Simulation summary

At the r2SCAN meta-GGA level, hexagonal intermetallic Hf2Zr7 (P-62m, No. 189) shows a N(EF) of 1.07 per eV per atom.

At the r2SCAN meta-GGA level, orthorhombic intermetallic MnAu5Al2 (Pbam, No. 55) shows a N(EF) of 0.23 per eV per atom.

At the r2SCAN meta-GGA level, Hf8C3N2 (C2/m) shows a N(EF) of 0.37 per eV per atom.

At the r2SCAN meta-GGA level, orthorhombic ZrMnSi2 (zirconium manganese silicide) (Pbam, No. 55) shows a N(EF) of 0.34 per eV per atom.

At the r2SCAN meta-GGA level, tetragonal intermetallic TaFe2Ir (P4/mmm, No. 123) shows a N(EF) of 0.59 per eV per atom.

According to r2SCAN meta-GGA, cubic intermetallic SrCu5 (F-43m, No. 216) has a N(EF) of 0.53 per eV per atom.

According to r2SCAN meta-GGA, cubic intermetallic SrCaSn4 (F-43m, No. 216) has a N(EF) of 0.26 per eV per atom.

At the r2SCAN meta-GGA level, orthorhombic Ti3AlO (titanium aluminum oxide) (Cmcm, No. 63) shows a N(EF) of 0.57 per eV per atom.

At the r2SCAN meta-GGA level, tetragonal intermetallic La5Ru2Bi (I4/mcm, No. 140) shows a N(EF) of 0.79 per eV per atom.

According to r2SCAN meta-GGA, orthorhombic Ti3Sn has a N(EF) of 0.56 per eV per atom.

According to r2SCAN meta-GGA, tetragonal Ti2Ge (titanium germanide) (P4/nmm, No. 129) has a N(EF) of 0.66 per eV per atom.

At the r2SCAN meta-GGA level, tetragonal intermetallic Zn5Ga (P4/mmm, No. 123) shows a N(EF) of 0.25 per eV per atom.